Computed values

When the SrSn4Te5 (105) surface in Immm (SrSn4Te5 termination above SrSn4Te5, from the bulk band edges) is calculated with r2SCAN+rVV10, the electron affinity (EA) is 3.46 eV.
We ran HSE06 hybrid DFT on the AgCoPtO4 (101) surface in Imma (a half layer of Co termination above Ag, from the bulk band edges) and found that its electron affinity (EA) is 2.69 eV.
When the vacancy-ordered double perovskite Rb2PdBr6 (110) surface in Fm-3m (2 Br termination above Rb2PdBr2, from the bulk band edges) is calculated with HSE06 hybrid DFT, the electron affinity (EA) is 5.97 eV.
When the (130) surface of BaCoOS in Cmcm (ending in Co over Ba, from the bulk band edges) is calculated with r2SCAN meta-GGA, the electron affinity (EA) is 2.33 eV.
When the CrF4 (310) surface in C2/c (F termination above F and 2 F, from the bulk band edges) is calculated with r2SCAN+U+rVV10, the electron affinity (EA) is 8.03 eV.
In experiments on Zn2SnO4 (Fd-3m), the electron affinity is 4.33 eV. We ran HSE06 hybrid DFT on the inverse spinel Zn2SnO4 (001) surface in Imma (Zn termination above 2 O, from the bulk band edges) and found that its electron affinity (EA) is 3.85 eV.
When the Ba3Zn6Si4TeO20 (010) surface in C2/m (Zn termination above 2 O, from the bulk band edges) is calculated with r2SCAN meta-GGA, the electron affinity (EA) is 1.96 eV.
When the (110) surface of HfSe3 in Cmcm (ending in Se over Hf, from the bulk band edges) is calculated with HSE06 hybrid DFT, the electron affinity (EA) is 4.52 eV.
We ran HSE06 hybrid DFT on the Ba2SrCaSe4 (20-1) surface in P2/m (a half layer of Ba termination above Se, from the bulk band edges) and found that its electron affinity (EA) is 1.37 eV.
We ran r2SCAN+U on the Sr3MnSn2O9 (01-11) surface in P-3m1 (MnSn2O6 termination above Sr3O3, from the bulk band edges) and found that its electron affinity (EA) is 4.35 eV.
We ran r2SCAN meta-GGA on the NaCuZr2F11 (010) surface in P-1 (a half layer of CuF2 termination above F, from the bulk band edges) and found that its electron affinity (EA) is 6.14 eV.
When the C8H8DyNO9 (100) surface in P-1 (H (out of HO) termination above H, H, O (out of HO) and CH, from the bulk band edges) is calculated with r2SCAN+rVV10 (remark: 4f levels left out), the electron affinity (EA) is 2.70 eV.
When the CsK2Sc(PO4)2 (10-10) surface in P-3m1 (K (out of KPO) termination above O, PO (out of KPO) and 2 O, from the bulk band edges) is calculated with r2SCAN meta-GGA, the electron affinity (EA) is 0.24 eV.
When the Sr5Nb4O15 (0001) surface in P-3c1 (Sr termination above 3 O, from the bulk band edges) is calculated with r2SCAN meta-GGA, the electron affinity (EA) is 2.17 eV.
We ran r2SCAN meta-GGA on the α-B6O (01-12) surface (B termination above 2 B, from the bulk band edges) and found that its electron affinity (EA) is 3.75 eV.
When the α-KYW2O8 (001) surface (O termination above O and O, from the bulk band edges) is calculated with r2SCAN meta-GGA, the electron affinity (EA) is 3.70 eV.
We ran HSE06 hybrid DFT on the LaYSe3 (100) surface in Pnma (Se termination above Se and La, from the bulk band edges) and found that its electron affinity (EA) is 5.12 eV.
When the chalcopyrite MgGeSb2 (101) surface (a half layer of Sb termination above Mg, from the bulk band edges) is calculated with r2SCAN+rVV10, the electron affinity (EA) is 3.68 eV.
We ran HSE06 hybrid DFT on the Ba3Sb2O (100) surface in Pbam (Ba termination above Sb, from the bulk band edges) and found that its electron affinity (EA) is 1.69 eV.
When the Ga2SnO4 (100) surface in Ama2 (a half layer of SnO termination above O, from the bulk band edges) is calculated with HSE06 hybrid DFT, the electron affinity (EA) is 3.01 eV.
When the Tb3Si2S8I (110) surface in C2/c (I termination above Tb, from the bulk band edges) is calculated with r2SCAN meta-GGA (remark: 4f levels left out), the electron affinity (EA) is 3.77 eV.
We ran HSE06 hybrid DFT on the Cu2ScO4 (11-1) surface in C2/c (O termination above O and 3 Cu, from the bulk band edges) and found that its electron affinity (EA) is 6.41 eV.
We ran HSE06 hybrid DFT on the SrAg2Te2 (10-12) surface in P-3m1 (Te termination above Ag, from the bulk band edges) and found that its electron affinity (EA) is 3.22 eV.
We ran HSE06 hybrid DFT on the BaWS4 (010) surface in P2_1/c (S termination above S and S, from the bulk band edges) and found that its electron affinity (EA) is 4.23 eV.
When the Ca3(PO4)2 (0001) surface in R-3m (Ca termination above 3 O, from the bulk band edges) is calculated with HSE06 hybrid DFT, the electron affinity (EA) is -1.88 eV.
When the (100) surface of tetragonal SrSnO3 in I4/mcm (ending in O over SrSnO, from the bulk band edges) is calculated with HSE06 hybrid DFT, the electron affinity (EA) is 4.11 eV.
In experiments on BaTiO3 (P4mm), the electron affinity is 3.82 eV. When the (11-20) surface of rhombohedral BaTiO3 in R3m (ending in half a plane of O over BaTiO, from the bulk band edges) is calculated with r2SCAN meta-GGA, the electron affinity (EA) is 3.35 eV.
When the (31-1) surface of KTlO in C2/m (ending in KTlO over KTlO, from the bulk band edges) is calculated with HSE06 hybrid DFT, the electron affinity (EA) is 1.75 eV.
When the MnTe2S6 (10-1) surface in C2/m (S termination above Te, from the bulk band edges) is calculated with r2SCAN+rVV10, the electron affinity (EA) is 5.06 eV.
When the AlVMoO7 (410) surface in Pnma (O termination above O and 2 O, from the bulk band edges) is calculated with HSE06 hybrid DFT, the electron affinity (EA) is 5.17 eV.
Measurements on TiO2 (phase not stated) find an electron affinity of 4.8 eV (single crystal, (110) face, derived from measured work function minus bulk Fermi level depth, UPS and conductivity). When the TiO2-II (110) surface in Pbcn (O termination above Ti, from the bulk band edges) is calculated with r2SCAN meta-GGA, the electron affinity (EA) is 4.28 eV.
When the Mg3HgTe4 (100) surface in P-43m (a half layer of MgHg termination above 2 Te, from the bulk band edges) is calculated with HSE06 hybrid DFT, the electron affinity (EA) is 4.94 eV.